Simulation summary

crystal; space group; system; method; remark; result
Au; Fm-3m, no. 225; Fe on Au's site at the top of the slip by 1/6[11-2] on (111); RPBE on r²SCAN geometries; not checked against measurements; "segregation energy (on the site nearest the fault plane, negative if bound) 0.059 eV; segregation energy (on the lowest site near the fault, negative if bound) 0.003 eV"
BAs; F-43m; C on As's site at the coherent twin boundary on (111), a rotation twin, charge -1; PBEsol on rescaled r²SCAN geometries (VASP); "not checked against measurements; uncertain by about 0.005 eV from the potential step across the fault"; "segregation energy (on the site nearest the fault plane, negative if bound, from the side of the polar fault on which the guest's energy is lower) 0.097 eV; segregation energy (on the lowest site near the fault, negative if bound, from the side of the polar fault on which the guest's energy is lower) 0.015 eV"
Ir_Rh defect 0.2 Å beneath the Al/Rh-terminated (110) surface of RhAl; -; -; r²SCAN+rVV10 on rescaled rev-vdW-DF2 geometries; "the same calculation in rev-vdW-DF2 missed its lab check on pure metals; reference state: run without spin, though it may be magnetic"; segregation energy (from the like site 4.3 Å deep, negative if this site is favored) 0.00 eV
S1 Zn1; F-43m, no. 216; Hg on Zn's site at the intrinsic stacking fault on (111), q = 0; DFT (r2SCAN); not checked against measurements; "segregation energy (on the site nearest the fault plane, negative if bound) -0.010 eV; segregation energy (on the lowest site near the fault, negative if bound) -0.011 eV; change in the fault energy per 1% of sites (estimated for a dilute random solution) 0.0 mJ/m²"
Hf in place of one Al atom 2.9 Å below the Al-terminated NiAl(100) surface; -; -; RPBE on rescaled rev-vdW-DF2 geometries; the same calculation in rev-vdW-DF2 missed its lab check on pure metals; segregation energy (from the like site 5.7 Å deep, negative if this site is favored) -0.23 eV
TiN(100) with Ta in place of one Ti atom 0.2 Å below the surface; -; -; rev-vdW-DF2; "this method missed its lab check on pure metals; reference state: run without spin, though it may be magnetic"; segregation energy (from the like site 4.2 Å deep, negative if this site is favored) -0.24 eV
Zr_Si defect 0.6 Å beneath the Co/Si-terminated (100) surface of CoSi; -; -; rev-vdW-DF2; this method missed its lab check on pure metals; segregation energy (from the like site 4.4 Å deep, negative if this site is favored) -1.07 eV
Ga1 Sb1; F-43m, no. 216; Be on Ga's site at the coherent twin boundary on (111), ortho-twin, in the -1 charge state; PBEsol on r²SCAN geometries; not checked against measurements; "segregation energy (on the site nearest the fault plane, negative if bound, from the side of the polar fault on which the guest's energy is lower) 0.040 eV; segregation energy (on the lowest site near the fault, negative if bound, from the side of the polar fault on which the guest's energy is lower) 0.008 eV"
substitutional Ga at a top-layer Sc site of the Sc-terminated ScSi(010) surface; -; axes c < a < b; BEEF-vdW on rescaled rev-vdW-DF2 geometries; "the same calculation in rev-vdW-DF2 missed its lab check on pure metals; run without spin, though it may be magnetic; reference state: run without spin, though it may be magnetic"; segregation energy (from the like site 4.8 Å deep, negative if this site is favored) -1.06 eV
C; Fd-3m, no. 227; Al on C's site at the coherent twin boundary on (111), net charge 0, dopant plus its carrier, as at high doping levels; PBEsol on r²SCAN geometries; not checked against measurements; "segregation energy (on the site nearest the fault plane, negative if bound) -0.287 eV; segregation energy (on the lowest site near the fault, negative if bound) -0.343 eV"
C1 Si1; P63mc, no. 186; interstitial H at the quadruple Shockley stacking fault (4,4) on (0001), 4H stacking, Zhdanov indices ordered towards the Si face, total charge +1 e; r²SCAN (VASP); "not checked against measurements; a relaxation didn't converge; uncertain by about 0.01 eV from the potential step across the fault"; segregation energy (on the lowest site near the fault's middle, negative if bound, from the side of the polar fault on which the guest's energy is lower) 0.074 eV
Pt; Fm-3m; V on Pt's site at the top of the slip by 1/6[11-2] on (111); DFT (r2SCAN); "not checked against measurements; the reference site may not be converged"; "segregation energy (on the site nearest the fault plane, negative if bound) 0.039 eV; segregation energy (on the lowest site near the fault, negative if bound) -0.045 eV; change in the fault energy per 1% of sites (estimated for a dilute random solution) -3.3 mJ/m²"